r2SCAN+rVV10 predicts that a surface Ta atom (bonded to 10 Ta, and to Cl of the adsorbate; 0.1 Å above the adsorbate-free surface's top heavy atom; one of 6 alike) beside the adsorbed product of the step TiCl3* → TiCl2* + Cl* (earlier: TiCl4 dissociates at its bond to Cl) on clean Ta(110) surface (θ = 0.81 nm⁻²) (remark: may be in another magnetic state; the product may have lower forms) has a minimum Ta–Ta bond length of 2.79 Å, a largest bonded Ta–Ta distance of 3.51 Å and a substrate–adsorbate bond distance d(Ta–Cl) of 2.53 Å.